First-principles data

With HSE06+D3(BJ)//r2SCAN+rVV10, we obtain for a 2-atom Ti cluster on Si(100)-(2×1):H with one H on each dimer atom (lowest energy found, reactions with the surface allowed) (remark: the same calculation in r2SCAN+rVV10 missed its lab check; it reacts with the surface, and a lower structure may well be missing) a binding energy per atom relative to free atoms (positive = bound) of 3.59 eV.